Simulation summary

Formula & Space group & System & Method & Remark & Result \\
\hline
K2PtF4Cl2 & I4/mmm, no. 139 & - & hybrid DFT (HSE06) & - & calculated VBM–CBM gap 3.45 eV \\
Ru3CuAl2 & P4/mmm, no. 123 & - & DFT (r2SCAN) & - & average volume per atom 13.1 Å³/atom \\
As4O2Se3S & P1, no. 1 & - & rVV10 & - & formation energy -0.49 eV atom⁻¹ \\
NbPd4 & I4/m, no. 87 & - & DFT (LDA) & - & average volume per atom 14.5 Å³/atom \\
PoTeSe4 & P2/m & +1.8% shear strain between [100] and [010] & r²SCAN+D3(BJ) & - & strain energy per atom 0.821 meV atom⁻¹; shear stress component 0.522 GPa \\
Ru2Al3 & I4/mmm, no. 139 & - & DFT-PBEsol & - & phonon-limited basal-plane resistivity at 300 K 6.883 μΩ·cm; c-axis electron-phonon resistivity at 300 K 22.12 μΩ·cm; λep 0.168; electron MFP at 300 K 20.79 nm \\
Rb2SeO2F4 & I4/mmm, no. 139 & - & hybrid DFT (HSE06) & - & formation energy -1.87 eV atom⁻¹ \\
PbMg2HgTe4 & P2/m, no. 10 & - & DFT (r2SCAN) & - & calculated VBM–CBM gap 0.00 eV \\
Fe3GaSi2 & P6/mmm, no. 191 & - & MACE-MPA-0 (machine-learned potential) & - & average volume per atom 13.6 Å³/atom \\
HfTi2InC & P4/mmm, no. 123 & - & SOGGA & - & average volume per atom 15.8 Å³/atom \\
BePbSb2 & I-42d, no. 122 & (100) in-plane biaxial strain of +1% & HSEsol & - & D(E) averaged from about 0.2 eV below to about 0.2 eV above EF 0.039 states/eV per atom; strain energy per atom 1.458 meV atom⁻¹; ⟨σ∥⟩ (tension positive) 0.813 GPa \\
Mg2PbSiAs4 & I-4, no. 82 & - & hybrid DFT (HSE06) & without LO-TO splitting & highest-frequency Γ mode without LO–TO splitting 386 cm⁻¹ \\